{"formula": "CaPbTi2O6", "sg": "P4mm", "xc": "GGA-PBE", "average volume per atom [Å3/atom]": 13}
{"formula": "LiTiWO5", "sg": "Amm2", "case": "+1.5% uniaxial deformation along [001], cell otherwise fixed", "xc": "GGA-PBE", "remark": "doubtful", "electronic density of states near the Fermi level (within about 0.4 eV) [states/eV per atom]": 0.298}
{"formula": "tetragonal zirconia", "xc": "rigid-ion Morse (force field)", "remark": "doubtful: the result may have an error that comes from the set-up or the analysis", "lowest zone-center optical phonon frequency (negative if imaginary) [cm-1]": 211.4}
{"formula": "NbCrCN", "sg": "P3m1", "xc": "r²SCAN", "average volume per atom [Å3/atom]": 10}